Ti6Sn2O (space group P-3m1) / r²SCAN / E<sub>f</sub> -0.9 eV/atom
ScPd<sub>5</sub>As (space group P4/mmm) / r²SCAN / E<sub>f</sub> -0.7 eV/atom
Mg3Pt2In (space group Cmmm) / r²SCAN / E<sub>f</sub> -0.6 eV/atom
Sn<sub>4</sub>Sb<sub>2</sub>TeSe (space group Fmm2) / r²SCAN+rVV10 / E<sub>f</sub> -0.2 eV/atom
Sc<sub>4</sub>Ir<sub>7</sub>Si<sub>6</sub> (space group Im-3m) / r²SCAN / E<sub>f</sub> -1.1 eV/atom
Rb2LiIrH6 (space group P-3m1) / r²SCAN / E<sub>f</sub> -0.5 eV/atom
TiRh4In3 (space group I4/mmm) / r²SCAN / E<sub>f</sub> -0.6 eV/atom
SrMn<sub>2</sub>Pt<sub>3</sub> (space group P6/mmm) / r²SCAN / E<sub>f</sub> -0.7 eV/atom
TiNb<sub>4</sub>C<sub>4</sub> (space group I4/m) / r²SCAN / E<sub>f</sub> -0.7 eV/atom
Hf<sub>4</sub>PdPt<sub>3</sub> (space group Pm) / r²SCAN / E<sub>f</sub> -1.1 eV/atom
tetragonal CuRh₅Mn₂B₂ (space group P4/mbm, tetragonal) / r²SCAN / E<sub>f</sub> -0.4 eV/atom
RhPd<sub>2</sub>Al<sub>4</sub> (space group Cmmm) / r²SCAN / E<sub>f</sub> -0.9 eV/atom
SrRh<sub>3</sub>As<sub>2</sub> (space group C2/m) / r²SCAN / E<sub>f</sub> -0.8 eV/atom
PdAl<sub>2</sub>Cl<sub>8</sub> (space group P2<sub>1</sub>/c) / r²SCAN+rVV10 / E<sub>f</sub> -1.5 eV/atom
C<sub>13</sub>H<sub>8</sub>N<sub>4</sub>O (space group P-1) / r²SCAN+rVV10 / E<sub>f</sub> 0.1 eV/atom
MgHgS<sub>2</sub> (space group R-3m) / r²SCAN / E<sub>f</sub> -0.9 eV/atom
Sc<sub>2</sub>RhPdGa<sub>4</sub> (space group Amm2) / r²SCAN / E<sub>f</sub> -0.8 eV/atom
Cr2VO6 (space group P42/mnm) / r²SCAN+U / E<sub>f</sub> -2.2 eV/atom
Cs2TiI5 (space group I4mm) / r²SCAN+U+rVV10 / E<sub>f</sub> -1.3 eV/atom
Zr<sub>2</sub>Cu<sub>7</sub> (space group C2/m) / r²SCAN / E<sub>f</sub> -0.2 eV/atom
Sc<sub>8</sub>Ni<sub>2</sub>Rh (space group C2/m) / r²SCAN / E<sub>f</sub> -0.4 eV/atom
Rb<sub>2</sub>UO<sub>2</sub>S<sub>2</sub> (space group C2/m) / r²SCAN+rVV10 / E<sub>f</sub> -2.3 eV/atom
VCrCo<sub>2</sub> (space group P4/mmm) / r²SCAN / E<sub>f</sub> 0.0 eV/atom
Sc<sub>4</sub>RhPd<sub>2</sub>Au (space group R-3m) / r²SCAN / E<sub>f</sub> -0.9 eV/atom
KNa4GeAs3 (space group Pnma) / r²SCAN+rVV10 / E<sub>f</sub> -0.5 eV/atom
ZnCoSnF<sub>6</sub> (space group P312) / r²SCAN+U / E<sub>f</sub> -2.4 eV/atom
Y<sub>4</sub>Se<sub>7</sub>S (space group P1) / r²SCAN / E<sub>f</sub> -1.8 eV/atom
Sr<sub>2</sub>NiPd<sub>3</sub>As<sub>4</sub> (space group P-4m2) / r²SCAN / E<sub>f</sub> -0.8 eV/atom
SrMnSb2 (space group P4/nmm) / r²SCAN+rVV10 / E<sub>f</sub> -0.8 eV/atom
Ti<sub>3</sub>PdC (space group Cmcm) / r²SCAN / E<sub>f</sub> -0.7 eV/atom
Ni7Rh2Cu (space group P-1) / r²SCAN / E<sub>f</sub> 0.0 eV/atom
Co<sub>2</sub>Ni (space group Immm) / r²SCAN / E<sub>f</sub> 0.0 eV/atom